{"formula": "Sn5Si3", "sg": "#215", "xc": "optB88-vdW", "volume per atom [Å³/atom]": 30}